Simulation summary

GW (G0W0@r2SCAN) run on SrIn2Se4 (space group I422) finished: calculated E_gap = 3.02 eV
DFT-r2SCAN run on GeSi4C5 (space group R3m), on the lattice of SnSi4C5 finished: calculated E_gap = 1.61 eV
DFT-HSE06 run on YAu₄Sn (space group P6/mmm) finished: calculated E_gap = 0.00 eV
HISS run on TiSi₄C₅ (space group R3m) finished: calculated E_gap = 2.00 eV
HSEsol run on Zr₂TiN (space group P6₃/mmc) finished: calculated E_gap = 0.00 eV
DFT-HSE06 run on BaSnF₄ (space group P4/mmm) finished: calculated E_gap = 3.89 eV
DFT-HSE06 run on Li₂Ga (space group Cmcm) finished: calculated E_gap = 0.00 eV
rSCAN run on Ta₆PdSb (space group Pm3̄) finished: calculated E_gap = 0.00 eV
optB88-vdW run on LiCuHfBr₆ (space group R3) finished: calculated E_gap = 1.93 eV
DFT-PBEsol run on B19 TiPt (space group Pmma), +3.38% shear, axes [100] and [010] finished: calculated E_gap = 0.00 eV
DFT-r2SCAN run on rocksalt ZnO, +1.5% [001] uniaxial strain, lateral dimensions fixed finished: calculated E_gap = 1.39 eV [experiment: unstrained ZnO (phase not stated): band gap 3.44 eV (low temperature, low-temperature optical spectroscopy)]
DFT-HSE06 run on HfNbZn₆ (space group P4/mmm) finished: calculated E_gap = 0.00 eV